BiSb3Te6, sheet by DFT-PBEsol -> lattice constant a 4.261 Å, lattice constant b 7.394 Å, mean distance to the nearest neighbour 3.009 Å, height between the outermost atoms 7.410 Å
anatase hafnium dioxide in I41/amd by DFT-PBE -> lattice constant a 4.005 Å, lattice constant c 10.58 Å, density 8.238 g/cm³, mean distance to the nearest neighbour 2.066 Å, shortest distance from O to its first shell of neighbours 2.066 Å, longest distance from O to its first shell of neighbours 2.137 Å; vs measured: HfO2 (phase not stated): density 10.2 g/cm³
AgPd2CrO4 in C2/c by PBE+U -> lattice constant a 9.808 Å, lattice constant b 4.988 Å, lattice constant c 9.679 Å, β of the conventional cell 115.0 °
RbCOF3 in P21/c by DFT-PBEsol -> lattice constant a 5.710 Å, lattice constant b 7.413 Å, lattice constant c 8.963 Å, density 2.986 g/cm³, mean distance to the nearest neighbour 1.599 Å, β of the conventional cell 91.33 °